First-principles data

compound	method	isochoric specific heat at 298 K [J/(g K)]
arsenopyrite iron arsenic sulfide	DFT-r2SCAN	0.390